DFT results

- one Co atom on free-standing monolayer h-BN with a six-atom hole (one ring) whose 6 rim atoms each carry one H: rev-vdW-DF2 on r2SCAN+rVV10 geometries (remark: not checked against measurements; assumes that the spin changes freely; this method shows no barrier at that structure) trans-sheet penetration energy barrier measured from the as-landed position -0.11 eV